Computed values

Mo3RbSe3 (space group P63/m, hexagonal)
functional: DFT (r2SCAN)
T_lum (film thickness 10 nm): 40 %
bandwidth of hyperbolic dispersion: 0.43 eV
mean interband ε″ (800–2500 nm): 0.34

NaBa2Ag2 (space group P4/mbm)
functional: DFT (r2SCAN)
T_lum (film thickness 10 nm): 54 %
bandwidth of hyperbolic dispersion: 0.00 eV
mean interband ε″ (800–2500 nm): 27

Hf3N8TiZr4 (space group R-3m, rhombohedral)
functional: DFT (r2SCAN)
T_lum (film thickness 10 nm): 61 %
bandwidth of hyperbolic dispersion: 0.00 eV
mean interband ε″ (800–2500 nm): 13

CNS2Sc4 (space group P-3m1, trigonal)
functional: DFT (r2SCAN)
T_lum (film thickness 10 nm): 43 %
bandwidth of hyperbolic dispersion: 0.33 eV
mean interband ε″ (800–2500 nm): 2.6

Bi5O12Sb2 (space group C2/m, monoclinic)
functional: DFT (r2SCAN)
T_lum (film thickness 10 nm): 86 %
bandwidth of hyperbolic dispersion: 0.35 eV
mean interband ε″ (800–2500 nm): 2.7

Hf3N4Zr (space group P63/mmc, hexagonal)
functional: DFT (r2SCAN)
T_lum (film thickness 10 nm): 39 %
bandwidth of hyperbolic dispersion: 0.00 eV
mean interband ε″ (800–2500 nm): 62

Al3C5Zr3 (space group P63/mmc, hexagonal)
functional: DFT (r2SCAN)
T_lum (film thickness 10 nm): 55 %
bandwidth of hyperbolic dispersion: 0.73 eV
mean interband ε″ (800–2500 nm): 3.6

CsMo3Se3 (space group P63/m, hexagonal)
functional: r2SCAN+rVV10
T_lum (film thickness 10 nm): 41 %
bandwidth of hyperbolic dispersion: 0.43 eV
mean interband ε″ (800–2500 nm): 0.39